DFT results

With r2SCAN, we obtain for TaO (Pm-3m) a ħω_p (intraband, unscreened) of 5.37 eV, a first (lowest) plasmon energy of 13.42 eV, an α$_{s}$ (opaque sample) of 44 %, a daylight transmittance of a 10 nm film of 28 % and a mean ε2 over 800–2500 nm (interband only, no Drude term) of 18.
Calculations on Fe3C (P6322) with r2SCAN yield a ħω_p (intraband, unscreened) of 3.73 eV, a smallest principal Drude plasma energy ħω_p of 3.44 eV, a first (lowest) plasmon energy of 10.67 eV, an α$_{s}$ (opaque sample) of 43 %, a daylight transmittance of a 10 nm film of 21 % and a width of the energy range where the principal components of Re ε differ in sign of 0.00 eV.
With r2SCAN+rVV10, we obtain for La$_{2}$InBi$_{5}$ (Cmmm) a ħω_p (intraband, unscreened) of 4.68 eV, a smallest principal Drude plasma energy ħω_p of 4.27 eV, a first (lowest) plasmon energy of 12.95 eV, a plasmonic quality factor −ε$_{1}$/ε$_{2}$ at 633 nm of 0.43, an α$_{s}$ (opaque sample) of 29 % and a daylight transmittance of a 10 nm film of 20 %.
Calculations on Ca$_{2}$In$_{3}$Sn (Pmm2) with r2SCAN yield a ħω_p (intraband, unscreened) of 5.46 eV, a smallest principal Drude plasma energy ħω_p of 5.04 eV, a plasmonic quality factor −ε$_{1}$/ε$_{2}$ at 633 nm of 0.78, an α$_{s}$ (opaque sample) of 29 %, a daylight transmittance of a 10 nm film of 26 % and a mean ε2 over 800–2500 nm (interband only, no Drude term) of 36.
Calculations on Ca$_{12}$Cu$_{6}$Ga (Im-3) with r2SCAN yield a ħω_p (intraband, unscreened) of 2.25 eV, a first (lowest) plasmon energy of 10.16 eV, a plasmonic quality factor −ε$_{1}$/ε$_{2}$ at 633 nm of 0.59, an α$_{s}$ (opaque sample) of 35 %, a daylight transmittance of a 10 nm film of 41 % and a mean ε2 over 800–2500 nm (interband only, no Drude term) of 38.
Calculations on La$_{8}$SiAs$_{3}$Te$_{4}$ (R-3m) with r2SCAN+rVV10 yield a ħω_p (intraband, unscreened) of 3.45 eV, a smallest principal Drude plasma energy ħω_p of 3.17 eV, a first (lowest) plasmon energy of 1.12 eV, a width of the transparency window above the plasmon of 0.06 eV, an α$_{s}$ (opaque sample) of 67 % and a daylight transmittance of a 10 nm film of 56 %.
Calculations on LaCu3Al5 (Cmcm) with r2SCAN yield a ħω_p (intraband, unscreened) of 3.42 eV, a smallest principal Drude plasma energy ħω_p of 2.45 eV, a first (lowest) plasmon energy of 14.09 eV, a plasmonic quality factor −ε$_{1}$/ε$_{2}$ at 633 nm of 0.16, an α$_{s}$ (opaque sample) of 37 % and a daylight transmittance of a 10 nm film of 16 %.
With r2SCAN, we obtain for Ca5IrAu2 (Pbam) a ħω_p (intraband, unscreened) of 2.52 eV, a smallest principal Drude plasma energy ħω_p of 2.35 eV, a first (lowest) plasmon energy of 10.60 eV, a plasmonic quality factor −ε$_{1}$/ε$_{2}$ at 633 nm of 0.39, an α$_{s}$ (opaque sample) of 42 % and a daylight transmittance of a 10 nm film of 38 %.